First-principles data

With r2SCAN + spin-orbit coupling, we obtain for electrons in the conduction band of hexagonal GST (remark: The undoped crystal's own electrons and holes change the coefficient by 10 μV/K or more up to 10¹⁸ per cm³ at 300 K, up to 10¹⁹ at 600 K and up to 10²⁰ at 900 K, and the second set's often at heavier doping and lower temperature too. Those values, of which some even have their sign reversed, hang on the gap, and on giving electrons and holes the same relaxation time. r2SCAN usually makes a gap too narrow. HSE06 gives these bands a gap of 0.25 eV) a peak relaxation-time-normalized power factor at 600 K of 78 ×10¹⁰ W/(m K² s) and a peak relaxation-time-normalized power factor at 900 K of 120 ×10¹⁰ W/(m K² s).
With HSE06, we obtain for Cu substituting for Ga in glassy Ga40O60 (mean over sites) (remark: this method missed its lab check; a learned potential made the glass; only 1 of 6 sites gave a value) an E_vert(0→+1) referenced to the valence band maximum of -0.14 eV and an E_C − E_t, vertical transition 0 → +1 of 3.83 eV.
With HSE06, we obtain for the SiGe(110) [F-43m]/ZnSnP2(110) [I-42d] heterojunction (remark: not checked against measurements) an E_c(film) - E_c(substrate) of -0.15 eV.
With r2SCAN, we obtain for Ir2MoGe3 (Pmc21, No. 26) an asymmetry parameter of the electric field gradient at Mo of 0.07.
With r2SCAN, we obtain for Mn4MgCu3O12 (Im-3, No. 204) a magnon stiffness of 166 meV Å² and an exchange stiffness constant A_ex of 3.2 pJ/m.
With r2SCAN, we obtain for Cl substituting for N in glassy Si36.36N18.18O45.45 (mean over sites, Fermi level at the valence band's top, against Cl2 molecules and N2 molecules) (remark: the same calculation in HSE06 failed its lab check in oxides; a learned potential made the glass; a lower structure may be missing) a ΔH_f of the defect, charge state +2 of 0.85 eV, a ΔH_f of the defect, charge state +1 of 1.87 eV, a ΔH_f of the defect, charge state 0 of 2.43 eV and a ΔH_f of the defect, charge state -1 of 6.18 eV.
With r2SCAN, we obtain for Ba2NiPt4Sb3 (P-4m2) an asymmetry parameter of the electric field gradient at Ni of 0.12.
Calculations on Cl substituting for O in Ta4Ag2O11 (R-3c, No. 167) (site 36f at 0.03 0.28 0.53, in equilibrium with the phases into which the crystal would decompose) with r2SCAN with HSE06 band edges (remark: further charges may be stable) yield a formation energy at the VBM for charge state +1 of -0.40 eV.
Calculations on recoil-free γ-ray resonance absorption by iridium-193 in IrBa3C4 (C2/m, No. 12) with r2SCAN yield an Ir Mössbauer ΔE_Q of -12.00 mm/s, a principal EFG component V_zz at the Ir site of -77.7 ×10²¹ V/m² and an asymmetry parameter of the electric field gradient at Ir of 0.09.
With r2SCAN + spin-orbit coupling, we obtain for Ru2Mn (C2/m, No. 12) an anisotropy constant K of 1.88 MJ/m³ and a magnetocrystalline anisotropy energy of 0.48 meV per magnetic atom.
Calculations on BaAuSe2O6 (C2/c, No. 15) with r2SCAN yield an unsigned quadrupole coupling constant (QCC) of Au of 314 MHz and a highest ν_NQR(Au) of 159 MHz.
Calculations on Mn4VTi5 (P4/mmm, No. 123) with r2SCAN + spin-orbit coupling yield an anisotropy constant K of -0.30 MJ/m³ and a magnetocrystalline anisotropy energy of -0.056 meV per magnetic atom.
With r2SCAN+rVV10 with HSE06 band edges, we obtain for the MgAl2O4(111) [Fd-3m]/GeO2(10-10) [P3121] heterojunction an E_v(film) - E_v(substrate) of 0.10 eV and an E_c(film) - E_c(substrate) of 1.94 eV.
With r2SCAN + spin-orbit coupling, we obtain for Zr2Ta3Fe (R-3m) an orbital contribution to the Zr magnetic moment with spins oriented along the c axis of -0.022 μB, an orbital contribution to the Fe magnetic moment with spins oriented along the c axis of 0.027 μB and an orbital moment per Zr atom (M ∥ a) of -0.017 μB.
Calculations on Mg3Pt2Ga (Ibam) with r2SCAN yield a principal EFG component V_zz at the Pt site of -9.38 ×10²¹ V/m² and an asymmetry parameter of the electric field gradient at Pt of 0.38.
Calculations on InRuCoNb (F-43m, No. 216) with r2SCAN + spin-orbit coupling yield an orbital contribution to the Ru magnetic moment with spins oriented along the c axis of 0.012 μB and an orbital moment per Ru atom (M ∥ a) of 0.011 μB.
Calculations on Nb3Co4B7 (Cmcm) with r2SCAN + spin-orbit coupling yield an anisotropy constant K of 0.038 MJ/m³ and a magnetocrystalline anisotropy energy of 0.010 meV per magnetic atom.
Calculations on Ta6FeRu (I4/mmm) with r2SCAN + spin-orbit coupling yield an anisotropy constant K of -1.31 MJ/m³ and a magnetocrystalline anisotropy energy of -1.1 meV per magnetic atom.
With r2SCAN, we obtain for Pd3Ni2La (P6/mmm, No. 191) a magnon stiffness of 944 meV Å² and an exchange stiffness constant A_ex of 5.0 pJ/m.
Calculations on VCr4CsSe8 (P-1, No. 2) with r2SCAN yield a V magnetic moment of 1.84 μB.
Calculations on non-crystalline Co64Zr17B12Fe7 with r2SCAN (remark: a learned potential made the glass; the density missed its lab check) yield a mean coordination by solid-angle shells of 12.025 and a mean bond length by solid-angle shells of 2.576 Å.
With HSE06 + spin-orbit coupling, we obtain for free holes in alpha-PbO2-type tin dioxide (Pbcn, No. 60) a thermoelectric power (TEP) at 900 K with doping of 1e+18 per cubic centimetre of 927 μV K⁻¹, a thermoelectric power (TEP) at 900 K with doping of 1e+19 per cubic centimetre of 729 μV K⁻¹, a thermoelectric power (TEP) at 900 K with doping of 1e+20 per cubic centimetre of 530 μV K⁻¹ and a thermoelectric power (TEP) at 900 K with doping of 1e+21 per cubic centimetre of 331 μV K⁻¹.
With HSE06, we obtain for interstitial Ag in amorphous ZrSiO4 (mean over sites) (remark: this method failed its lab check; a learned potential made the glass; only 1 of 6 sites gave a value) a U_eff = E(q+1) + E(q−1) − 2E(q) at q = +2 of 0.17 eV.
With r2SCAN, we obtain for HoRbO2 (R-3m, No. 166) a % of total integrated Raman intensity in the dominant peak of 98.
With r2SCAN, we obtain for recoil-free γ-ray resonance absorption by tin-119 in SnCoSc3 (P63/mmc, No. 194) a principal EFG component V_zz at the Sn site of -8.30 ×10²¹ V/m².
With r2SCAN, we obtain for K3MoO7P (C2/m, No. 12) (at 300 K) a cutoff frequency for 90% of the phonon heat transport in 100 nm grains of 411 cm^-1.
With HSE06, we obtain for H in an interstitial position in antimony telluride (C2/m, No. 12) (remark: further charges may be stable) a (1+/1-) level relative to the valence band maximum of 0.44 eV and a (1+/1-) level's depth below the conduction band minimum of 0.07 eV.
Calculations on ordered BaTe0.5Se0.5 (Pmmn, No. 59) with HSE06 + spin-orbit coupling yield a Seebeck coefficient α at 900 K without doping of -516 μV K⁻¹.
Calculations on Mn substituting for Zn in stannite ZnCu2SiTe4 (I-42m, No. 121) (in the growth that favours it most) with r2SCAN+rVV10 with HSE06 band edges yield a formation energy at the VBM for charge state 0 of 0.11 eV and a formation energy at the VBM for charge state -1 of 1.39 eV.
With r2SCAN+rVV10, we obtain for KHg(CN)2Cl·H2O (Pnma) a principal EFG component V_zz at the Hg site of -86.5 ×10²¹ V/m² and an asymmetry parameter of the electric field gradient at Hg of 0.06.
With r2SCAN, we obtain for SrNiN (P4/mmm) a formation enthalpy of -0.6 eV atom⁻¹.
Calculations on FeSrN2 (P21/c, No. 14) with r2SCAN yield an electronic density of states at the Fermi level N(E_F) of 0.22 per eV per atom.